Calculated properties

1. LaRu2Ge2 (space group I4/mmm, No. 139): PET-OMAD-S (machine-learned potential) volume per atom 18.3 Å^3/atom
2. RuNiSi2 (space group P4/mmm, No. 123), under an applied pressure of 1.5 GPa: PET-OMat-S (machine-learned potential) volume per atom 11.9 Å^3/atom
3. Y4MgZnS8 (space group F-43m, No. 216), [111] axis strained uniaxially by -0.75%: MACE-MPA-0 (machine-learned potential) volume per atom 24.4 Å^3/atom
4. ordered Ga0.5Al0.5N (space group Pmc21, No. 26): SevenNet-l3i5 (machine-learned potential) volume per atom 11.2 Å^3/atom